Al₂MgTe₄ [I4̄] was studied in r2SCAN+rVV10, where its energy of formation equals -0.7 eV/atom. Within r2SCAN meta-GGA, Tl₃PtPd₂ [P3̄m1] is found to have an energy of formation of -0.1 eV/atom. Within r2SCAN+rVV10, SnLaNaI₃Br₃ [P3] is found to have an energy of formation of -1.5 eV/atom. In the lab, BaN2 (C2/c) shows a formation enthalpy of -172 kJ/mol, or -0.594 eV/atom. BaN₂ [Immm] was studied in r2SCAN meta-GGA, where its energy of formation equals -0.5 eV/atom. PtSnSe [R3] was studied in r2SCAN meta-GGA, where its energy of formation equals -0.6 eV/atom. Within r2SCAN+D4, NeP₂ [P6₃/mmc] is found to have an energy of formation of 0.0 eV/atom. PbSb₂Te₄ [R3̄m] was studied in r2SCAN+rVV10, where its energy of formation equals -0.2 eV/atom. In experiments on GaAs (F-43m), the formation enthalpy is -17 kcal/mol (298 K). GaAs was studied in r2SCAN meta-GGA, where its energy of formation equals -0.5 eV/atom. Within r2SCAN meta-GGA, Sn₂InLi₂ [I4/mmm] is found to have an energy of formation of -0.2 eV/atom. SnPt₅Si [P4/mmm] was studied in r2SCAN meta-GGA, where its energy of formation equals -0.6 eV/atom. Within r2SCAN meta-GGA, Os₂PrSi₂ [I4/mmm] is found to have an energy of formation of -0.7 eV/atom. KZnPO4 [P63] was studied in r2SCAN meta-GGA, where its energy of formation equals -2.3 eV/atom.